Within DFT (r2SCAN), NbZr₂Mg [P4/mmm] is found to have a reflectivity (450 nm) of 51 %, a reflectivity (550 nm) of 54 %, a reflectivity (633 nm) of 48 % and a reflectivity (650 nm) of 48 %.
MnRhGe [Ima2] was studied in DFT (r2SCAN), where its reflectivity (450 nm) equals 51 %, its reflectivity (550 nm) equals 46 %, its reflectivity (633 nm) equals 50 % and its reflectivity (650 nm) equals 51 %.
Within DFT (r2SCAN), V₅TiC₃ [C2/m] is found to have a reflectivity (450 nm) of 52 %, a reflectivity (550 nm) of 54 %, a reflectivity (633 nm) of 54 % and a reflectivity (650 nm) of 53 %.
Au₂LaSi₂ [I4/mmm] was studied in DFT (r2SCAN), where its reflectivity (450 nm) equals 52 %, its reflectivity (550 nm) equals 53 %, its reflectivity (633 nm) equals 49 % and its reflectivity (650 nm) equals 49 %.
Within DFT (r2SCAN), Zn₆AuHf₂ [P3̄m1] is found to have a reflectivity (450 nm) of 49 %, a reflectivity (550 nm) of 55 %, a reflectivity (633 nm) of 56 % and a reflectivity (650 nm) of 56 %.
Within DFT (r2SCAN), CaZnGa [P-6m2] is found to have a reflectivity (450 nm) of 45 %, a reflectivity (550 nm) of 60 %, a reflectivity (633 nm) of 73 % and a reflectivity (650 nm) of 73 %.
Within DFT (r2SCAN), SnRu₅Ta₂B₂ [P4/mbm] is found to have a reflectivity (450 nm) of 52 %, a reflectivity (550 nm) of 52 %, a reflectivity (633 nm) of 53 % and a reflectivity (650 nm) of 52 %.
Within DFT (r2SCAN), AgPtSb [F4̄3m] is found to have a reflectivity (450 nm) of 33 %, a reflectivity (550 nm) of 35 %, a reflectivity (633 nm) of 73 % and a reflectivity (650 nm) of 76 %.
Ga₄IrRu₂Sr [R3̄m] was studied in DFT (r2SCAN), where its reflectivity (450 nm) equals 43 %, its reflectivity (550 nm) equals 46 %, its reflectivity (633 nm) equals 46 % and its reflectivity (650 nm) equals 47 %.
AuCuNi₂N [P4/mmm] was studied in DFT (r2SCAN), where its reflectivity (450 nm) equals 34 %, its reflectivity (550 nm) equals 52 %, its reflectivity (633 nm) equals 47 % and its reflectivity (650 nm) equals 46 %.
Within DFT (r2SCAN), Sc6P3SeS2 [C2/m] is found to have a reflectivity (450 nm) of 31 %, a reflectivity (550 nm) of 26 %, a reflectivity (633 nm) of 22 % and a reflectivity (650 nm) of 21 %.
Ga₂Zn₄Ag₅ [C2/m] was studied in DFT (r2SCAN), where its reflectivity (450 nm) equals 73 %, its reflectivity (550 nm) equals 77 %, its reflectivity (633 nm) equals 79 % and its reflectivity (650 nm) equals 79 %.
Within DFT (r2SCAN), TiMnC [P-62m] is found to have a reflectivity (450 nm) of 53 %, a reflectivity (550 nm) of 58 %, a reflectivity (633 nm) of 55 % and a reflectivity (650 nm) of 54 %.
Al₃Zn₄AgSr₂ [P4̄m2] was studied in DFT (r2SCAN), where its reflectivity (450 nm) equals 54 %, its reflectivity (550 nm) equals 62 %, its reflectivity (633 nm) equals 66 % and its reflectivity (650 nm) equals 67 %.
A15 Cr₃Ge was studied in DFT (r2SCAN), where its reflectivity (450 nm) equals 55 %, its reflectivity (550 nm) equals 53 %, its reflectivity (633 nm) equals 56 % and its reflectivity (650 nm) equals 57 %.
Within DFT (r2SCAN), IrCo₄Ta [F4̄3m] is found to have a reflectivity (450 nm) of 55 %, a reflectivity (550 nm) of 56 %, a reflectivity (633 nm) of 54 % and a reflectivity (650 nm) of 55 %.